Simulation summary

Formula	Symmetry	Method	Remark	Result	experimental value
Lu4HfO8	Cmcm	r²SCAN	-	compression modulus 137 GPa	-
AlGaTc2Si2(0 0 1) surface	C2	r²SCAN	may be polar	specific surface energy 2.04 J/m²	-
Cd2SbAs	Pca2_1	HSE	-	calculated VBM–CBM gap 0.56 eV	-
Pb2Pd3S2	Pmmn	r²SCAN	-	density ρ 9.04 g/cm³; decomposition energy (negative if stable) -20 meV atom⁻¹; E_coh 3.90 eV per atom; DOS at EF 0.20 per eV per atom	Pb2Pd3S2 (laflammeite, monoclinic): density 9.41 g/cm³ (natural mineral, calculated from X-ray cell)
lithium metavanadate	R3c	r²SCAN	-	E_form -2.50 eV per atom	-
bismuth niobate	C2/c	r²SCAN	-	clamped-ion permittivity ε∞ computed with the r2SCAN functional 6.20	-
Cs2SnTe3	C2/m	HSE	-	calculated VBM–CBM gap 1.59 eV	-
AgSe	F-43m	r²SCAN	-	E_form 0.08 eV per atom	-
BiDyO2Cl2	P4mm	HSE	-	density ρ 7.40 g/cm³; decomposition energy (negative if stable) 16 meV atom⁻¹	-
Ti2CoCu	Fm-3m	r²SCAN	-	mean atomic volume 13.9 Å³/atom	-
Cs5NiO4	Pbca	r2SCAN+U	-	E_form -1.20 eV per atom	-
Mg2Ge3O8	C2/m	HSE	-	calculated Eg^dir 5.60 eV; calculated band-gap energy (incl. SOC) 5.32 eV	-
Pt2SrGe2(0 0 1) surface	P2_1/c	r²SCAN	-	specific surface energy 0.95 J/m²	-
Ta3WSe2	P4mm	r²SCAN	-	calculated VBM–CBM gap 0.00 eV	-
Os2RuZr6	I4/mmm	revTPSS	-	E_form -0.35 eV per atom	-
ScSbSe3	P6_3/m	r2SCAN+rVV10	-	mean atomic volume 29.9 Å³/atom	-